Calculated properties

1. ordered Hf<sub>0.5</sub>Zr<sub>0.5</sub>O<sub>2</sub> (space group Pc), Cu substituting for Hf, spin magnetic moments of 3 and 4 μB in charge states +2 and +1, respectively, metastable in charge state +1: r2SCAN meta-GGA (remark: the same atoms are lower as another defect; one charge is never the lowest (negative U); a lower electronic state was found; one charge would lose its carrier to a band; one vibration describes it poorly; from an extrapolated curve; such values missed their lab check) Huang–Rhys factor S for relaxation in charge state +2 from the geometry of charge state +1 14
2. amorphous mixed oxide of indium, gallium and zinc in the atomic proportions 3:1:2, O atom (neighbours In at 2.05 Å (which has 5 O), In at 2.08 Å (5 O), In at 2.20 Å (6 O); 2.98 Å from the defect) at an O vacancy (charge +2; the missing O was bonded to 1 In, 1 Ga and 2 Zn; nearest metals Zn at 2.0 Å, Zn at 2.3 Å, In at 2.6 Å, Ga at 2.6 Å and In at 3.3 Å): LAK on r2SCAN geometries (remark: such values missed their lab check; a learned potential made the glass) ¹⁷O quadrupolar coupling constant C_Q -4.06 MHz, electric-field-gradient (EFG) asymmetry η 0.80
3. product complex (PC) for the abstraction InF<sub>3</sub>(g) + SiH<sub>3</sub>(g) → InF<sub>2</sub>(g) + SiH<sub>3</sub>F(g), multiplicity = 2: ωB97M-V//ωB97X-D3(BJ) (remark: not checked against measurements) relative enthalpy ΔH at 298 K (isolated reactants taken as zero) -246.3 kJ/mol
4. amorphous mixed oxide of indium, gallium and zinc in the atomic proportions 1:3:2, Ga atom (bonded to 4 O; to 5 O without the defect; 3.61 Å from the defect) at an O vacancy holding two H (charge 0; as two H on metals; the missing O was bonded to 2 In, 1 Ga and 1 Zn; nearest metals In at 1.6 Å, Ga at 1.8 Å, Zn at 2.7 Å, In at 3.3 Å and Ga at 3.8 Å): HSE06 on r2SCAN geometries (remark: such values missed their lab check; a learned potential made the glass; the structure isn't a minimum in HSE06; includes a lasting rearrangement of the glass) ⁷¹Ga quadrupolar coupling constant C_Q -15.1 MHz
5. aqueous half-reaction [SnCl2(OH)2(H2O)2] + 2 H⁺ + 2 e⁻ ⇌ [SnCl2(H2O)2] + 2 H2O: PBE0-D3(BJ)/SMD//B3LYP-D4 with 12 explicit outer waters (remark: the method's mean absolute error on like measurements is 0.19 V) standard reduction potential on the SHE scale 0.24 V
6. α-cristobalite SiO2(101) with 4.9 single silanols per nm², surface O atom (bonded to Si, and to Zr of the adsorbate; 0.3 Å below the adsorbate-free surface's top heavy atom) beside the adsorbed product of the step O-Zr(C5H5)(NMe2)2* + NH3 → O-Zr(C5H5)(NH2)(NMe2)* + HNMe2 (earlier: ZrCp(NMe2)3 binds at O-H and loses NMe2 as HNMe2), coverage 0.61 per nm²: r2SCAN+rVV10 (remark: the product may have lower forms) oxygen–silicon bond length 1.60 Å, O–Zr(ads) bond length 1.99 Å
7. Sc-substituted AlN in the rocksalt structure (Sc cation-site fraction 4.17%), zero pressure, one Al<sub>46</sub>Sc<sub>2</sub>N<sub>48</sub> SQS: r2SCAN+rVV10 ECN(Al) 6.0, average bond length of Al 2.024 Å, ECN(Sc) 6.0, average bond length of Sc 2.117 Å, ECN(N) 6.0, average bond length of N 2.027 Å
8. gaseous RuO2H2, name: dihydridodioxoruthenium: PBE0-D3(BJ)//ωB97X-D3(BJ) (remark: not checked against measurements) first adiabatic ionization energy (cation relaxes to a rearranged structure) 10.14 eV, EA_v 1.58 eV, EA_ad 2.10 eV, anion vertical electron detachment energy (VEDE) 2.42 eV